With DFT-r2SCAN, we obtain for BaSrAuAs (F-43m) a hole mass (harmonic mean over directions) of 0.243 m_e.
With DFT-r2SCAN, we obtain for ZrTiMoPd (F-43m, #216) a formation energy of -0.35 eV/atom.
Calculations on Cd2Sn2S3Se (R3m, #160) with optB88-vdW yield a shear modulus (Hill average) of 25.92 GPa, a Young's modulus (Hill average) of 67.60 GPa, an elastic constant C11 of 92.00 GPa, an elastic constant C12 of 42.05 GPa and an elastic constant C13 of 41.53 GPa.
Calculations on Ru2Al3 (I4/mmm, #139) with PET-OMat-S (machine-learned potential) (remark: without LO-TO splitting) yield a highest zone-center phonon frequency of 386 cm-1.